Sc2InGaO6 (space group R3, No. 146), +2% (11-20) biaxial strain, out-of-plane dimension fixed by DFT (PBEsol) → mean electron mass 0.45 electron masses
MgZn3O4 (space group P3m1, No. 156), ε_biax = +1% in the (0001) plane by DFT (PBEsol) → mean electron mass 0.19 electron masses
ZB InP, -2% uniaxial strain parallel to [111] by PBE+D3(BJ) → mean electron mass 0.05 electron masses [experimental value: unstrained InP (F-43m): electron mass 0.078 m_e (Γ valley)]
Ba2ZrTiO6 (space group Fm-3m, No. 225), at a pressure of 5 GPa by r2SCAN meta-GGA → mean electron mass 0.64 electron masses
TaN (space group I4_1md, No. 109) by GLLB-SC → mean electron mass 0.51 electron masses
W2MoO9 (space group Cmmm, No. 65) by r2SCAN meta-GGA (remark: doubtful) → mean electron mass 0.25 electron masses
CaAl2HfO6 (space group Imm2, No. 44), uniaxially strained by +2.4% along [100], zero transverse strain by DFT-LDA → mean electron mass 1.09 electron masses
KAs4O6I (space group P6/mmm, No. 191), ε_biax = +1.5% in the (0001) plane by SCAN → mean electron mass 0.36 electron masses
paraelectric SbSI (space group Pnma, No. 62), +2.4% uniaxial strain parallel to [010] by r2SCAN+D3(BJ) (remark: doubtful: the result may have an error that comes from the set-up or the analysis) → mean electron mass 0.38 electron masses
PCl3 (space group P6_3, No. 173) by rev-vdW-DF2 (remark: doubtful) → mean electron mass 1.13 electron masses
LaNaOS (space group P4/nmm, No. 129) by revPBE → mean electron mass 0.41 electron masses
SnGeO4 (space group P2_1/c, No. 14) by LAK → mean electron mass 0.22 electron masses
KSrIn3P4 (space group P-43m, No. 215) by r2SCAN+D3(BJ) → mean electron mass 0.10 electron masses
ScTaO4 (space group I-4m2, No. 119), +1.5% uniaxial strain parallel to [100] by AM05 → mean electron mass 0.46 electron masses
ZrGe2Si3N8 (space group C2, No. 5) by rSCAN → mean electron mass 0.46 electron masses
CdZn5SeTe5 (space group P3m1, No. 156), ε_biax = +0.8% in the (11-20) plane by DFT (PBEsol) → mean electron mass 0.08 electron masses